trigonal HfZnN2 in P3m1 was studied in r2SCAN, where its high-frequency dielectric constant ε∞ (r2SCAN) equals 7.47.
3R-InCuO2 was studied in r2SCAN, where its high-frequency dielectric constant ε∞ (r2SCAN) equals 4.99.
Within r2SCAN, Li2ZnSnSe4 in Pc is found to have a high-frequency dielectric constant ε∞ (r2SCAN) of 5.43.
Within r2SCAN, rhombohedral IrY3O6 in R-3 is found to have a high-frequency dielectric constant ε∞ (r2SCAN) of 4.65.
triclinic Zn15PbSi8O32 in P1 was studied in r2SCAN, where its high-frequency dielectric constant ε∞ (r2SCAN) equals 3.09.
wurtz-stannite SnCdCu2S4 was studied in r2SCAN, where its high-frequency dielectric constant ε∞ (r2SCAN) equals 9.35.
Within r2SCAN, monoclinic SnCdAg2SeS3 in Cm is found to have a high-frequency dielectric constant ε∞ (r2SCAN) of 7.39.
tetragonal CdHgMg2S4 in I-4 was studied in r2SCAN, where its high-frequency dielectric constant ε∞ (r2SCAN) equals 4.97.